Simulation summary

crystal, space group, case, functional, remark, result, lab value
Cu1 Ga1 O1 S1, P2₁/c, interstitial sodium (Naᵢ), a hydrogen-like model (on r2SCAN's band mass), a hydrogen-like estimate, "position of the defect's donor level below E_CBM 0.03 eV; trap depth of the deepest defect level, relative to the nearest band edge 0.03 eV", -
Ba3CoNb2O9, P-3m1, -, DFT-r2SCAN, -, equilibrium crystal shape (ECS) elongation 1; flatness of the minimum-surface-energy crystal shape 1.11; area fraction of the dominant facet family in the Wulff shape 39 %; area-averaged γ of the equilibrium crystal shape (ECS) 0.99 J/m2; nanoparticle formation energy (size 5 nm) -2.851 eV/atom; sphericity of the equilibrium crystal shape 0.96, -
Ge4 Sc2 Ta3, P2₁/c, -, DFT-r2SCAN, -, net magnetization 0.00 μ_B/atom, -
Cu3Cl4, I-42m, -, DFT-r2SCAN, -, bulk modulus 26 GPa, -
arsenopyrite-type RuSbTe, P2₁/c, -, DFT-HSE06, -, calculated bandgap energy 1.51 eV, "band gap 0.5 eV (thermal gap, from data above 500 K, resistivity vs temperature)"
Al1 O4 Ta1, C2/m, interstitial copper (Cuᵢ), DFT-r2SCAN, -, net spin moment change of the simulation cell after inserting one copper atom 1 μ_B, -
Mn1 V1, Pm3̄m, (210) slab, DFT-r2SCAN, -, surface energy γ 2.42 J/m2, -
Ca3NBr3, P21/m, -, DFT-r2SCAN, -, bulk modulus 31 GPa, -
Ca2 Cs3 F7, I4/mmm, -, DFT-r2SCAN, -, single-particle level of the hole polaron measured from the VBM 4.16 eV; STH binding energy 1.479 eV, -
stannite Cu₂BeSnSe₄, -, -, r2SCAN+rVV10, -, modulus of elasticity in shear 31 GPa; elastic modulus (E) 80 GPa, -
Ag2 Cd1 Si1 Te4, I4̄2m, -, DFT-HSE06, -, calculated bandgap energy 1.10 eV, -
Cu1 In5 Rh6, Cmmm, (132) slab, DFT-r2SCAN, -, surface energy γ 1.49 J/m2, -
Cs1 F7 Sb2, C2/c, -, DFT-r2SCAN, -, modulus of elasticity in shear 10 GPa; elastic modulus (E) 25 GPa, -
fluorite-type PtAl2, Fm-3m, -, DFT-r2SCAN, -, equilibrium crystal shape (ECS) elongation 1; flatness of the minimum-surface-energy crystal shape 1; area-averaged γ of the equilibrium crystal shape (ECS) 1.39 J/m2; nanoparticle formation energy (size 5 nm) -0.774 eV/atom; sphericity of the equilibrium crystal shape 0.93; proportion of the equilibrium crystal habit covered by {100} faces 0.2 %, -
Cs16Ag8Sc7AlBr48, Fm-3m, -, HSEsol, -, V/N 32.1 Å³ per atom, -
Gd2 Hg1, I4/mmm, -, DFT-r2SCAN, -, V/N 28.6 Å³ per atom, -